* substitutional Si on the Hf site near the interface of orthorhombic Hf₀.₅Zr₀.₅O₂(100) on amorphous SiO₂, 0.1 Å into the amorphous SiO2 from interface 1, at a site bonded to 6 O: HSE (remark: one site in one model; includes a wider rearrangement of the stack; not converged with the cell's size; this method missed its lab check) E_t − E_V (0/-2, o-Hf₀.₅Zr₀.₅O₂) 5.05 eV, thermodynamic (0/-2) charge-state transition level below the CB minimum of orthorhombic-phase Hf₀.₅Zr₀.₅O₂ 0.52 eV, thermodynamic charge-state transition energy (0/-2) measured from the valence band top of amorphous SiO₂ 5.61 eV, (0/-2) charge transition level below the CBM of amorphous SiO₂ 1.86 eV